Simulation summary

formula & space group & system & method & remark & result \\
\hline
Rb$_2$TaSCl$_5$ & I4mm, #107 & antimony at the sulfur position (Sb$_{S}$), 1-in-4 replacement & HSE06 & - & calculated largest eigenvalue gap in the neighborhood of the Fermi level 1.211 eV; calculated electronic gap between occupied and empty levels 0.918 eV; net spin magnetisation per cell 1 μB; maximum site-projected spin moment 0.534 μB \\
ordered In$_{0.25}$Al$_{0.625}$Ga$_{0.125}$Te$_{0.5}$S$_{0.5}$ & Cm, #8 & - & HSE06+D3 & - & alloy formation enthalpy from the P3m1 parent compounds InGa$_3$Te$_2$S$_2$ and InAl$_3$Te$_2$S$_2$ 3.181 meV/atom \\
YIr$_3$ & C2/m, #12 & (100) surface, 8.6 Å thick & r2SCAN & - & density of states within about 0.2 eV of the Fermi energy 0.891 states/eV per atom \\
Zr5SnSb2 & C2/c & neutral Zr vacancy (site 1 of 3), 32-atom cell & r2SCAN & - & density of states within about 0.4 eV of the Fermi energy 0.687 states/eV per atom \\
Al5As3Se3 & Pm & neutral As interstitial, 33-atom cell & HSE06 & doubtful & calculated largest eigenvalue gap in the neighborhood of the Fermi level 0.769 eV \\
SrMgPt$_2$Zn & I$\bar{4}$m2, #119 & (100) surface, 8.3 Å thick & r2SCAN & - & surface energy γ 1.10 J m-2 \\
PtAg & - & (110)-oriented film, parent-cubic {100} orientation, thickness of about 8 Å, with replacement of the outermost silver by gold & r2SCAN & - & E$_{vac}$ − E$_F$ 5.32 eV \\
Pd$_4$Ni & I4/m, #87 & - & SevenNet-l3i5 (machine-learned potential) & - & B$_0$ 180 GPa \\
Cd2ZnHg5S6Se2 & P1 & - & HSE06 & - & calculated band-gap energy 0.91 eV \\
LiVF$_4$ & Cmmm, #65 & (010) surface, 10.0 Å thick & WC & - & net magnetization 0.33 μB per atom \\
CuPN$_2$ & I$\bar{4}$2d, #122 & - & LDA & - & calculated largest eigenvalue gap in the neighborhood of the Fermi level 2.019 eV; calculated electronic gap between occupied and empty levels 2.019 eV \\
Nb5Mo4Al & P4/mmm & - & PBEsol & - & single-crystal elastic constant C33 319.3 GPa; single-crystal elastic constant C44 63.19 GPa; polycrystalline Poisson's ratio ν (Hill average) 0.333; polycrystalline longitudinal elastic wave velocity v$_l$ 5.944 km s⁻¹; transverse sound velocity v$_t$ of the polycrystalline aggregate 2.971 km s⁻¹; Debye temperature Θ$_D$ from the average sound velocity 390.9 K \\
ScCoSn4 & Fmmm & Zn substituting for Co, 1 in 4 & PBEsol & doubtful & energy of substitution 1.06 eV \\
PtAgF4 & Fmmm & Hg substituting for Ag, 1 in 4 & rMS-RPBEl & doubtful: it includes the strain energy of another functional's geometry & energy of substitution -0.36 eV \\
VSnS$_4$ & Pmn2$_1$, #31 & freestanding sheet, layer number N = 1 & rVV10 & - & density of states within about 0.2 eV of the Fermi energy 0.375 states/eV per atom; near-E$_F$ spin polarization 67.03 %; maximum site-projected spin moment 0.729 μB \\
Mg$_4$YCu & Cmmm, #65 & cadmium at the magnesium position (Cd$_{Mg}$) (site 2 of 6), 1-in-32 replacement & r2SCAN & - & density of states within about 0.4 eV of the Fermi energy 0.493 states/eV per atom \\
YPd$_2$Al & P6$_3$/mmc, #194 & - & HSE12s & - & density of states within about 0.4 eV of the Fermi energy 0.477 states/eV per atom \\
chromium disulfide & R3m, #160 & freestanding sheet, 2-layer-thick film & rVV10 & - & calculated lowest direct bandgap 0.845 eV \\
Ti$_3$Cu$_4$Al$_2$ & P$\bar{3}$m1, #164 & (11$\bar{2}$0) surface, 8.5 Å thick & PBEsol & - & net magnetization 0.17 μB per atom \\
Y$_2$IrNi$_3$As$_4$ & P$\bar{4}$m2, #115 & silicon at the arsenic position (Si$_{As}$) (site 1 of 3), 1-in-16 replacement & LDA & doubtful: it includes the strain energy of another functional's geometry & energy of substitution -0.35 eV \\
Zr$_3$MoRh$_2$ & P4/mmm, #123 & neutral rhodium vacancy (V$_{Rh}$), 24-atom supercell, referenced to the pure elements & MS-PBEl & doubtful: it includes the strain energy of another functional's geometry & energy of formation 2.63 eV \\
NbV$_2$C & Cmcm, #63 & (010) surface, 4.4 Å thick & HSE06 & doubtful: it includes the strain energy of another functional's geometry & surface energy γ 3.18 J m-2 \\
InSbSTe$_2$ & P1, #1 & neutral antisite antimony on the sulfur sublattice (Sb$_{S}$) (6-fold site), 30-atom supercell, referenced to the pure elements & r2SCAN+D4 & - & energy of formation 1.43 eV \\
Ta$_5$BGe$_3$ & P6$_3$/mcm, #193 & neutral tantalum vacancy (V$_{Ta}$) (17-fold site), 36-atom supercell, referenced to the pure elements & rev-vdW-DF2 & doubtful: it includes the strain energy of another functional's geometry & energy of formation 1.92 eV \\
ordered Hf$_{0.6}$Zr$_{0.2}$Ti$_{0.2}$N & R3m, #160 & arsenic at the nitrogen position (As$_{N}$) (site 2 of 5), 1-in-20 replacement & PBEsol & - & density of states within about 0.4 eV of the Fermi energy 0.329 states/eV per atom \\
LaSeCl & Pnma, #62 & (100) surface, 15.0 Å thick & r2SCAN & - & ionization potential 5.99 eV \\
platinum & I4/mmm, #139 & (110) surface, 21.3 Å thick & LDA & - & density of states within about 0.2 eV of the Fermi energy 1.206 states/eV per atom \\
BaY$_2$Ag$_3$ & P4/mmm, #123 & - & LDA & doubtful: it includes the strain energy of another functional's geometry & heat of formation -0.27 eV/atom \\
Ta$_2$Nb$_9$ & C2/m, #12 & - & r2SCAN & - & density of states within about 0.4 eV of the Fermi energy 1.367 states/eV per atom \\
Cr$_6$InSi & Pm$\bar{3}$, #200 & neutral antisite silicon on the indium sublattice (Si$_{In}$), 32-atom supercell, referenced to the pure elements & LDA & doubtful: it includes the strain energy of another functional's geometry & energy of formation -2.22 eV \\
lanthanum aluminum germanide & P6$_3$/mmc, #194 & indium at the aluminum position (In$_{Al}$), 1-in-12 replacement & PBEsol & - & energy of substitution 0.40 eV \\
Co$_2$Al$_5$ & P6$_3$/mmc, #194 & vanadium at the aluminum position (next to 6 Al and 6 Co), 1-in-20 replacement & r2SCAN+rVV10 & - & energy of substitution 0.65 eV \\